Simulation summary

Crystal, Space group, Case, Functional, Result
ReAu5Bi3Sb3As6, "P-3, #147", (10-11) slab, the study of adsorption in HSE06+D4 (starting from r2SCAN's structures), adsorption energy of COOH by HSE06+D4 -0.77 eV
ordered AlAs0.5P0.5, "Pna2_1, #33", -, r2SCAN+rVV10, bulk modulus 84 GPa
YSn2O3Cl, P4/nmm, -, r2SCAN+rVV10, bulk modulus 55 GPa
Ta8Nb8InSe6S, "Cm, #8", -, r2SCAN+rVV10, shear modulus 62 GPa; Young's modulus 155 GPa